{"compound": "V_O with 2 N substituting for 2 adjacent O, near the amorphous SiO2/amorphous InGaZnO4 interface", "system": "within non-crystalline InGaZnO4, 1.3 Å from interface no. 1", "method": "HSE06 hybrid DFT", "remark": "one site in one model; the glass itself may hold the carrier; includes a wider rearrangement of the stack; an unsure charge correction; this method missed its lab check", "+2/0 trap level above the valence band edge of amorphous InGaZnO4 [eV]": 1.91}